Crystal; Space group; Case; Functional; Result
silica; P4₁2₁2; α-cristobalite structure, in shear on (011) along [100], other stresses relaxed; DFT-r2SCAN; "separation of the silicon–oxygen neighbours most extended by the load when sheared to 17.5% strain 1.625 Å; separation of the silicon–oxygen neighbours most extended by the load when sheared to 21% strain 1.629 Å; separation of the silicon–oxygen neighbours most extended by the load when sheared to 24.5% strain 1.632 Å; separation of the silicon–oxygen neighbours most extended by the load when sheared to 28% strain 1.636 Å; separation of the silicon–oxygen neighbours most extended by the load when sheared to 31.5% strain 1.639 Å; separation of the silicon–oxygen neighbours most extended by the load when sheared to 35% strain 1.643 Å"
clean (100) surface of copper; -; "surface Cu atom (bonded to 8 Cu, and to Cl of the adsorbate; 0.1 Å above the adsorbate-free surface's top heavy atom; one of 2 alike) beside intact adsorbed BCl3, coverage 0.99 per nm²"; r²SCAN on r²SCAN+rVV10 geometries; "ground-state q_Bader(Cu) 0.12 e; Cu Bader charge (core-hole state, incl. hole charge) 0.60 e"